First-principles data

Q: What does r2SCAN+rVV10 give for CHF3 adsorbed on Si-CH3-terminated a-SiO2 (4.1 Si-CH3 nm⁻²) (undissociated, 0.69 molecules/nm²) (remark: one small patch, and a learned potential made the glass)?
A: The closest-contact distance between adsorbate H and surface O atoms not bonded to each other is 2.48 Å, the largest Δd(C-F) on adsorption is 0.007 Å and the largest Δd(C-H) on adsorption is -0.002 Å.

Task: estimate the a collision-limit estimate on CCSD(T)//PBE0-D3(BJ) result for the gas-phase reaction SnMe3(NC4H8) → SnMe3 + NC4H8 (NC4H8: pyrrolidino) (remark: not checked against measurements).
Answer: upper limit of log10 k∞ (k∞ in s⁻¹) at 200 °C -10.6, upper limit of log10 k∞ (k∞ in s⁻¹) at 300 °C -5.3 and upper limit of log10 k∞ (k∞ in s⁻¹) at 400 °C -1.6

Task: estimate the HSE06 on r2SCAN geometries result for a Ga atom (bonded to 4 O; 3.36 Å from the defect) at an O vacancy (charge 0; the missing O was bonded to 2 In and 1 Ga; nearest metals Ga at 1.6 Å, In at 1.8 Å, In at 2.4 Å, Ga at 3.4 Å and In at 3.6 Å) in reduced-density amorphous InGaZnO4 (ρ = 4.75 g cm⁻³) (remark: such values missed their lab check; a learned potential made the glass).
Answer: gallium-71 quadrupolar coupling C_Q 13.6 MHz

Task: estimate the rev-vdW-DF2 result for an ordered monolayer of the amine C6H7N (R-NH2 → RNH2*, R = phenyl) on α-Al2O3 (surface orientation (0001), no adsorbates) (areal density 2.56 nm⁻², 1-molecule supercell) (remark: this kind of calculation missed its lab check; such tilts were far too large).
Answer: chain tilt angle from the surface normal 55 degrees

Task: estimate the rev-vdW-DF2 result for crystalline AsI3 (molecular crystal, space group R-3, Z = 2 in the primitive cell) (remark: this method missed its lab check on differences between like compounds; probably too high, as the crystal has no thermal expansion or disorder; the crystal's bond lengths may be wrong, to judge by measurements; the crystal's vibrations may need more k-points).
Answer: ΔS_sub(298 K, 1 bar) 185 J/(mol K)

Q: What does rev-vdW-DF2 give for the reaction Ti(Cp)* + H* → Ti* + CpH* on Al-terminated Al3Ti(110) (remark: this method missed its lab check; the saddle is only one stage's, and another may be higher; DFT didn't follow the whole path)?
A: The E_a relative to separately adsorbed reactants is 2.85 eV.

Q: What does PBE0-D3(BJ) on r2SCAN+rVV10 geometries give for one Ar atom in AlN glass (remark: not checked against measurements; a learned potential made the glass; in some cells a lower path may be missing, or one of the path's saddles is unconfirmed, so the barrier may be too low)?
A: The median percolation barrier for permeation through 5 glass cells, each measured from the free gas is 7.03 eV.

Q: What does DD-r2SCAN give for C on O's site next to Mg on Hf's site in monoclinic HfO2 (P21/c) (in its lowest form at each charge) (remark: the supercell may bias an open shell's anisotropy; not checked against measurements)?
A: The lowest principal value of the force dipole tensor at defect charge q = 0 (positive when it dilates the crystal) is -4.3 eV, the intermediate eigenvalue of the elastic dipole tensor in charge state 0 (positive for lattice expansion) is 1.7 eV and the largest principal value of the elastic dipole tensor in charge state 0 (positive for lattice expansion) is 8.2 eV.

Task: estimate the HSE06 on r2SCAN geometries result for a Zn atom (bonded to 5 O; 3.92 Å from the defect) at an O vacancy holding one H (charge -1; as H on metal; the missing O was bonded to 1 In and 3 Zn; nearest metals Zn at 1.8 Å, Zn at 2.2 Å, In at 2.3 Å, Zn at 2.5 Å and Zn at 3.1 Å) in amorphous In-Zn-O with In:Zn = 1:5 (remark: such values missed their lab check; a learned potential made the glass; it may ionize in a larger cell; metals trap two of the electrons, and in HSE06 such forms are almost never as stable as charge +1).
Answer: zinc-67 quadrupolar coupling C_Q 31.4 MHz

Q: What does transition-state theory on rev-vdW-DF2//r2SCAN+rVV10 give for HfCl4 adsorbed on Cu2O(100) with 5.6 bridging OH per nm² (a model of copper's native oxide) (1.43 nm² cell, gas at 10 Pa) (remark: not checked against measurements)?
A: The log10 of the equilibrium site occupancy (fraction of sites) by the intact molecule at 250 °C, neglecting reactions is -1.1.

Q: What does HSE06+rVV10 on r2SCAN+rVV10 geometries give for K single atom on a free-standing 1H-MoS2 monolayer with a single O-for-S substitution in the top S layer (remark: the same calculation in r2SCAN+rVV10 missed its lab check)?
A: The binding energy at the global-minimum site with respect to the free atom, positive if bound is 2.37 eV, the ΔE_TS for atom permeation, referenced to the gas-phase atom is 7.33 eV, the energy at the most stable site relative to an adatom on the pristine sheet is -0.46 eV and the transition-state energy of through-layer migration, adatom on the pristine layer as reference is 9.24 eV.

Task: estimate the r2SCAN with semicore states result for an O atom (bonded to 1 In and 2 Ga at 1.81 to 2.13 Å) (the lower in coupling of 2 such) in amorphous In-Ga oxide (In:Ga = 1:2) (defect-free, quenched sample 1) (remark: such values missed their lab check; a learned potential made the glass).
Answer: nuclear quadrupole coupling constant C_Q of ¹⁷O 4.47 MHz

Task: estimate the r2SCAN+rVV10 result for the band of the rock of NH2 bonded to Hf and Si (mixed with the twist of NH2 bonded to Hf and Si; one mode per cell) at the reacting site before the step N-HfCl3* + NH3 → N-HfCl2(NH2)* + HCl (earlier: HfCl4 binds at N-H and loses Cl as HCl) on β-phase Si3N4 (0001) surface with areal densities of 6.0 NH2/nm² and 6.0 NH/nm² (cell area 1.5 nm²) (remark: such values missed their lab check in r2SCAN+rVV10; less sure, as it couples to atoms that were held).
Answer: harm. freq. 851 1/cm

Q: What does r2SCAN+rVV10 give for the reaction AsH2* + H* → AsH* + H2(g) (elimination from an adsorbed fragment; the group's H leaves with the other site's H) at neighbouring atoms of two dimers in one row (Si-AsH2 and Si-H) on H-terminated Si(001)-(2×1) except at the reaction site (2.36 nm² surface cell) (remark: not checked against measurements; its electronic state is in doubt; the path's product lies well above the lowest)?
A: The net reaction energy to the desorbed, separated products is 2.05 eV and the desorption energy E_des (gaseous product) is 0.02 eV.

Task: estimate the r2SCAN ΔSCF result for the F-N pair (F_O–N_O) in monoclinic zirconia (P2_1/c, monoclinic) (charge 0, on the O site with 3 Zr at 2.05 to 2.16 Å and the O site with 4 Zr at 2.15 to 2.27 Å, atom: F with 3 Zr at 2.13 to 2.32 Å, 1 N at 2.55 Å and 3 O at 2.55 to 2.74 Å, part of the defect) (remark: such values missed their lab check, which had only other elements).
Answer: F 1s binding energy minus that of fluorine substituting for oxygen in charge state +1 -0.39 eV, initial-state component of the F 1s XPS chemical shift, referenced to fluorine substituting for oxygen in the +1 charge state -0.34 eV and final-state contribution to the F 1s core-level shift relative to F on the O site in charge state +1 -0.05 eV

Q: What does transition-state theory on rev-vdW-DF2//r2SCAN+rVV10 give for the reaction Hf(NMe2)4 → C8H23HfN4* + H* (by C-H scission; Hf(NMe2)4 = tetrakis(dimethylamido)hafnium) at a full inhibitor layer of ethanol (bound by EtOH → C2H5O* + ½ H2; 5.9 per nm²), less one molecule per cell, on bare Mo(110) surface (surface cell area 1.54 nm², p = 10 Pa) (remark: not checked against measurements; assumes that the H is carried off; the reference layer relaxed to a lower form; with estimated vibrations)?
A: The log10 of the net rate per site in s⁻¹ at 150 °C, ignoring competing reactions is -13.8, the log10 of the net rate per site in s⁻¹ at 250 °C, ignoring competing reactions is -12.4 and the log10 of the net rate per site in s⁻¹ at 350 °C, ignoring competing reactions is -11.4.